NbP in P6₃/mmc, hexagonal; WC (remark: doubtful: it includes the strain energy of another functional's geometry); energy relative to the I41md phase: 54.74 meV/atom
TaAs in F4̄3m, cubic; MACE-MPA-0 (machine-learned potential); energy relative to the I41md phase: 994.2 meV/atom